Computed values

A silver-on-zirconium substitution (AgZr) in baddeleyite (ZrO$_{2}$) (charge +2, spin 1/2, about C1 symmetry, nucleus: Zr with 7 O at 2.03 to 2.28 Å, 2.17 Å from the atom with the most spin) was studied in HSE (remark: a lower, rearranged state exists; the isotropic part lacks core polarization), where its axial ⁹¹Zr hyperfine coupling b (A∥ = a + 2b) equals -0.44 MHz. Within HISS, P on Ge's site next to a vacancy of Ge in diamond-cubic Ge in Fd-3m (net spin 1 μB at charge 0 and 0 μB at charge -1) (remark: the spin is unsure; a lower electronic state was found; from an extrapolated curve; such barriers missed their lab check, and real ones can be far lower) is found to have a classical capture barrier from the configuration-coordinate curves (hole capture at charge -1) of 0.08 eV. a 3-atom Nb cluster on bare GaN(10-10) (unreacted with the surface) was studied in GGA-PBEsol (remark: the same calculation in r2SCAN+rVV10 missed its lab check; the flat form isn't level), where its energy of the heaped or upright form less the flat-lying form equals 1.35 eV. Within harmonic transition-state theory on optB88-vdW//rev-vdW-DF2, the reaction HCHO* → CH2* + O* on Al/Ru-terminated RuAl(110) (remark: the same calculation in rev-vdW-DF2 missed its lab check on barriers) is found to have a log10 of the forward rate constant in s⁻¹ (200 °C) of 6.7, a log10 of the forward rate constant in s⁻¹ (300 °C) of 7.8, a log10 of the forward rate constant in s⁻¹ (400 °C) of 8.7, a log10 of the backward rate constant in s⁻¹ (300 °C, per site at unit coverages) of 0.3 and a log10 of the reaction probability per collision from the gas (300 °C) of 0.0. H$_{2}$_ad → 2 H_ad on Mo(321) with a preadsorbed O layer of 10.8 atoms nm⁻² (1.11 nm² cell) was studied in optB88-vdW//rev-vdW-DF2 (remark: not checked against measurements), where its reaction energy (each species adsorbed separately) equals -1.03 eV. A germanium-on-silicon substitution paired with a beryllium-on-silicon substitution (GeSi–BeSi) in 4H-SiC in P6$_{3}$mc (4H polytype, charge -1, spin 1/2, on the hexagonal site of Si and the hexagonal site of Si, about C1 symmetry, nucleus: C with 1 Be at 1.83 Å, 2 Si at 1.84 Å and 1 Ge at 1.94 Å, 3.11 Å from the atom with the most spin) was studied in r2SCAN on HSE06 geometries, where its net spin on the atom (in its Voronoi cell) equals 0.085 electrons. An O atom (of a hydroxyl; neighbours Zn at 2.05 Å (which has 5 O), In at 2.15 Å (5 O), In at 2.21 Å (5 O); H at 0.995 Å; 0.99 Å from the defect) at interstitial H (charge -1; as a hydroxyl; nearest metals In at 2.5 Å, In at 2.5 Å, Zn at 2.5 Å, In at 2.6 Å and In at 2.7 Å) in amorphous phase of In-Ga-Zn-O with 5:1:3 cation stoichiometry was studied in r²SCAN (remark: such values missed their lab check; a learned potential made the glass; it may ionize in a larger cell; metals trap two of the electrons, and in HSE06 such forms are almost never as stable as charge +1; includes a lasting rearrangement of the glass), where its quadrupole coupling C_Q of ¹⁷O equals -5.06 MHz and its field-gradient asymmetry η equals 0.45. A palladium-on-gallium substitution (PdGa) in beta-Ga$_{2}$O$_{3}$ (on the Ga site with 6 O neighbours at a mean 2.00 Å, net spin 1 μB at charge 0 and 2 μB at charge -1) was studied in r²SCAN (remark: such energies were too low in their lab check), where its vertical photoionization energy (electron release from charge -1) equals 1.66 eV. Within r2SCAN on HSE06 geometries, a sulfur-on-oxygen substitution paired with a gallium-on-silicon substitution (SO–GaSi) in alpha-quartz SiO$_{2}$ in P3$_{2}$21 (charge 0, spin 1/2, about C1 symmetry, nucleus: S with 1 Si at 2.12 Å and 1 Ga at 2.34 Å, part of the defect and with the most spin) (remark: the isotropic part lacks core polarization) is found to have an isotropic ³³S hyperfine coupling a of 50.9 MHz and an axial ³³S hyperfine coupling b (A∥ = a + 2b) of 78.5 MHz. Within r2SCAN-D4/SMD//B3LYP-D4, the aqueous cleavage of the Si-Si bond of Si(OH)3-Si(SiH3)(GeH3)2 (a cluster model of SiGe) by HF (3 further explicit waters, etchant at 1 mol/L, associative path) (remark: this method missed its lab check) is found to have a Gibbs energy barrier at 25 °C (largest rise from the reactants or any minimum reached first) of 50.1 kJ/mol and a log10 of the Eyring rate per bond in s⁻¹ (25 °C, 1 mol/L of etchant) of 4.0. the reaction Zn(iPr-amd)(C2H5)* → Zn(iPr-amd)* + C2H5* on Cu(111) (iPr-amd: N,N'-diisopropylacetamidinate) was studied in RPBE//rev-vdW-DF2 (remark: this method puts whole depositions too far uphill), where its reaction energy (each species adsorbed separately) equals -0.69 eV. AuSn in P63/mmc (NiAs-type structure, in tension along [0001], other stresses relaxed) was studied in GGA-PBEsol (remark: the same calculation in r2SCAN missed its lab check), where its ideal tensile strength (first peak of the true stress) equals 4.65 GPa. Within transition-state theory on r2SCAN+rVV10, a Mn adatom on Al(100) (remark: this method missed its lab check on barriers) is found to have a rate per path of hopping in the easiest direction (25 °C) of 0.68 s⁻¹, a rate per path of hopping in the easiest direction (100 °C) of 270 s⁻¹, a rate per path of hopping in the easiest direction (250 °C) of 250000 s⁻¹ and a rate per path of hopping in the easiest direction (400 °C) of 1.1e+07 s⁻¹. the aqueous etch step in which OH⁻ breaks the Si-O bond of the Si(OH)$_{3}$-OSi(CH$_{3}$)$_{3}$ cluster (a model for a silylated oxide or low-k layer) (3 further explicit waters, etchant at 1 mol/L, associative path) was studied in ωB97M-V/SMD//B3LYP-D4 (remark: this method missed its lab check; the change with temperature is unreliable), where its Gibbs energy barrier at 80 °C (largest rise from the reactants or any minimum reached first) equals 52.9 kJ/mol and its log10 of the Eyring rate per bond in s⁻¹ (80 °C, 1 mol/L of etchant) equals 5.0. the reaction AlI$_{3}$* → AlI$_{2}$* + I* on Al/Ni-terminated NiAl(110) precovered with 3.0 (EtCp) per nm² (1.64 nm² cell) was studied in harmonic transition-state theory on optB88-vdW//rev-vdW-DF2 (remark: the same calculation in rev-vdW-DF2 missed its lab check on clean surfaces' barriers; the saddle has no imaginary mode on a rigid slab; any barrier to entering the layer is left out; may be too fast, as any rise to the separated fragments isn't counted), where its log10 of the reaction probability per collision from the gas (300 °C, if the layer doesn't block it) equals -0.7. The recoil ejection of GeH from the surface of (2×1)-reconstructed Si$_{0.5}$Ge$_{0.5}$(100) surface with every dimer atom capped by a single H (kick 50° from the outward normal at a random open azimuth to the group GeH as a whole, which has 2 Ge-Ge and 1 Ge-Si bonds to the surface and whose Ge lies 1.45 Å below the highest atom, 1.22 nm² cell at 0 K) was studied in r2SCAN molecular dynamics (remark: not checked against measurements), where its outward kinetic energy left to the GeH once it has escaped (estimated after a recoil of 9.039 eV) equals 0.13 eV, its outward kinetic energy left to the GeH once it has escaped (estimated after a recoil of 9.536 eV) equals 0.16 eV, its outward kinetic energy left to the GeH once it has escaped (estimated after a recoil of 10.06 eV) equals 0.15 eV, its outward kinetic energy left to the GeH once it has escaped (estimated after a recoil of 10.97 eV) equals 0.54 eV and its outward kinetic energy left to the GeH once it has escaped (estimated after a recoil of 13.59 eV) equals 1.80 eV. Si-site Mn impurity at the 90-degree Shockley partial dislocation in Si in Fd-3m (Burgers vector 1/6⟨112⟩, line along ⟨110⟩, glide plane (111), core structure: glide set, with the double-period reconstruction, one defect per 15.4 Å of line) was studied in HSE06 on r2SCAN geometries (remark: the same calculation in r2SCAN missed its lab check), where its binding energy to the dislocation (positive if they attract, Fermi level 0.09 eV above the valence band) equals 0.90 eV and its binding energy to the dislocation (positive if they attract, Fermi level 0.97 eV above the valence band) equals 1.25 eV. Bromine at an interstitial site (Br$_{\mathrm{i}}$) in WN in Pm-3m (Br takes a site of N and pushes that atom out, under 1 bar of Br2, if no compound forms) was studied in r2SCAN+rVV10 on rescaled r2SCAN geometries (remark: not checked against measurements; the lowest interstitial has a host atom off its site, which may take a high barrier to reach; in the undisturbed crystal it would dissolve less, bind to vacancies much more strongly and perhaps move faster; the small cell strains the interstitial, raising its energy), where its log10 of the solubility in Br atoms per host atom (100 °C) equals -73.3, its log10 of the solubility in Br atoms per host atom (400 °C) equals -42.4 and its log10 of the solubility in Br atoms per host atom (800 °C) equals -28.1. an O vacancy near the interface of Al2O3 on 4H-SiC(0001) (0.8 Å into the amorphous Al2O3 from interface 1, the Si face, (0001), of 4H-SiC against Al2O3) was studied in HISS (remark: one site in one model; a metastable level in HSE06; a lower structure may be missing; the same calculation in HSE06 missed its lab check), where its transition level above valence band of 4H-SiC (+2/+1) equals 1.58 eV. The band of the rock of CH3 bonded to Si (mixed with the antisymmetric Si-C stretch of CH3 bonded to Si; the lower in wavenumber of 2 such; 2 modes per cell) at the reacting site after the step O-H* + SiMe3(NMe2) → O-SiMe3* + HNMe2 on hydroxylated m-HfO$_{2}$(-111) with 2.3 terminal and 2.3 bridging OH groups per nm² (1.3 nm² cell) was studied in GGA-PBEsol (remark: not checked against measurements; the product may have lower forms; rough, from few k-points), where its infrared intensity (per cell, summed over both in-plane directions) equals 74 km/mol. the second transition state in the aqueous cleavage of the In-As bond of In(OH)2(H2O)-AsH2 (a cluster model of InAs) by HF (no further explicit waters, etchant at 1 mol/L, a path on which the metal first binds the new group; at this point: In-F forms and H transfer) was studied in B3LYP-D4/C-PCM, where its In-As distance (bond to the leaving group) equals 2.630 Å, its magnitude of the imaginary frequency equals 116 cm-1, its In-F distance (forming bond) equals 2.728 Å and its angle between the forming bond and the bond to the leaving group equals 81 degrees. A Zn atom (bonded to 4 O; 3.89 Å from the defect) at interstitial H (charge -1; as H on metal; nearest metals Zn at 1.7 Å, In at 2.0 Å, Zn at 2.8 Å, In at 3.3 Å and Zn at 3.4 Å) in amorphous phase of In-Ga-Zn-O with 1:1:4 cation stoichiometry was studied in r²SCAN (remark: such values missed their lab check; a learned potential made the glass; usually not the lowest form at this charge), where its quadrupole coupling C_Q of ⁶⁷Zn equals 21.1 MHz and its field-gradient asymmetry η equals 0.59. Within r2SCAN+rVV10 on r2SCAN geometries, Ni_i in a-Si:H ([H] = 10 at.%) (Fermi level at mid-gap) (remark: not checked against measurements; a learned potential made the glass) is found to have a most stable charge state of 0.00 e. Within LDA, a bilayer of MoSSe (S-Mo-Se from the bottom) on MoSSe (Se-Mo-S from the bottom) sliding from AbA BcB to AbA CaC stacking (at +4% biaxial strain, sites lettered from the bottom, anions in capitals) (remark: not checked against measurements) is found to have a lattice constant (fixed at the lone layer's with this strain) of 3.309 Å, a 2D elastic constant C11 of one layer of 100.4 N/m and a 2D elastic constant C12 of one layer of 23.6 N/m.